Formula; Space group; Functional; Remark; Mean electron effective mass [electron masses]
Zn₂BeSeTeS; Cm, No. 8; PBEsol; -; 0.15
Ta₂YLuO₈; P2, No. 3; N12; -; 1.99
AuRbSeSO₈; P1, No. 1; HSE06; doubtful; 4.41
ZnHg₃MgTe₅; R3m, No. 160; SOGGA11; -; 0.07
MgCd₂STe₂; P3m1, No. 156; PBEsol; -; 0.11
CdSrBa₂S₄; P2/m, No. 10; r2SCAN; -; 0.27
ScK₃Cl₆; R3̄, No. 148; r2SCAN; doubtful; 6.04
Sn₂LiCl₅; P1, No. 1; PBEsol; doubtful; 0.67
Mg₂CdS₂Se; Imm2, No. 44; PBEsol; -; 0.20
BiTaO₅; C2/c, No. 15; BLYP; -; 1.40
Zn₃Cd₂Se₂Te₃; R3m, No. 160; r2SCAN; -; 0.11
AgCsS; P6₃/mmc, No. 194; vdW-DF3-opt2; -; 0.10
HgCuAuGeS₄; I4̄, No. 82; HSE06; -; 0.11
PbCaKRbO₄; P2/m, No. 10; r2SCAN+rVV10; -; 0.37
CaLiN; P4₂/mmc, No. 131; PBEsol+D3(BJ); -; 0.29
BaTiWO6; P312; r2SCAN; doubtful; 2.30